First-principles data

Calculations on ordered InSb0.5P0.5 (I-42d, tetragonal) with HSE yield a calculated minimum vertical gap between the valence and conduction bands of 0.70 eV, a calculated E_g (with SOC) of 0.58 eV, a density of 5.30 g/cc and an energy relative to competing phases of 27 meV per atom.